## GaInPSb in R3m, biaxial ε_∥ = +1.5%, (0001) plane
PBE+D3(BJ) results
remark: without LO-TO splitting
highest Γ-point phonon frequency: 324 cm⁻¹

## InCl in Cmcm, uniaxial strain ε = -2.4% along [010]
r²SCAN results
computed lowest direct bandgap: 1.280 eV

## TiWO₄ in Cmmm
MACE-MPA-0 (machine-learned potential) results
remark: doubtful: it relaxed to a cell whose proportions differ from the given one's by over 8%
softest optical mode frequency at q = 0 (negative if unstable): -140.3 cm⁻¹

## NbHf₂N₃ in P3̄m1
GGA-PBE results
mean atomic volume: 11.4 Å^3/atom